Q: What does DFT-r2SCAN give for an O atom (bonded to 1 In, 1 Ga and 1 Zn; 3.09 Å from the defect) at interstitial H (charge +1; as a hydroxyl; nearest metals Zn at 2.3 Å, Ga at 2.4 Å, Zn at 2.8 Å, In at 3.0 Å and Ga at 3.1 Å) in amorphous InGaZnO4 (remark: not checked against measurements; a learned potential made the glass; the structure isn't a minimum in HSE06; includes a lasting rearrangement of the glass; without the cell's charged background, about 0.2 eV higher per unit of positive charge; with the core hole its sign may differ)?
A: The initial-state O 1s binding-energy shift (relative to its element's mean in the defect-free film) is 0.07 eV and the initial-state O 1s binding-energy shift (relative to the same atom without the defect) is 0.14 eV.